Calculated properties

Ni6IrCo (space group P4/mmm) / WC / density of states within about 0.2 eV of the Fermi energy 1.588 states/eV per atom / near-EF spin polarization -57.77 % / maximum site-projected spin moment 1.842 μ_B